Calculated properties

The etch step (*Ge)GeCl3 + Cl(g) → *Ge• + GeCl4(g) (Cl• breaking the last Ge-Ge back bond; once the site has reacted with 2 Cl2) on Si0.5Ge0.5(100) 2×1 with a single Cl bonded to each dimer atom (at a site where one Ge atom starts bonded to Cl at 2.17, Cl at 2.17, Cl at 2.18, Ge at 2.57 Å, 1.22 nm² cell) was studied in HSE06-D3(BJ)//r2SCAN+rVV10 (remark: this method missed its lab check on barriers; a lower path may exist; includes the strain of a crowded layer; one random arrangement of the alloy; semilocal DFT tends to lower or remove radicals' barriers; without the halogen atom's spin-orbit coupling), where its relative energy of the transition state, with the separated reactants as zero equals 0.17 eV.